First-principles data

| Formula | Case | Method | Result |
|---|---|---|---|
| SiFI adsorbed on Co/Si-terminated CoSi(100) | - | rev-vdW-DF2 | shortest interfacial Si–Co bond, adsorbate Si to surface Co 2.21 Å; nearest-neighbor distance from adsorbate Si to surface Si 2.65 Å; shortest interfacial I–Co bond, adsorbate I to surface Co 2.61 Å; shortest interfacial I–Si bond, adsorbate I to surface Si 3.11 Å; length of the F–Si bond in the adsorbed state 1.62 Å; length of the Si–I bond in the adsorbed state 2.77 Å |
| SiH2 adsorbate on a clean CoSi2(111) substrate ending in a Si/Co/Si trilayer | associative (non-dissociative) adsorption at 0.91 nm⁻² | RPBE | closest bonding distance of adsorbate Si to surface Co 2.29 Å |